First-principles data

- V4SiC2S (P-6m2, no. 187): DFT-r2SCAN electrical resistivity at 300 K 36.1 uOhm cm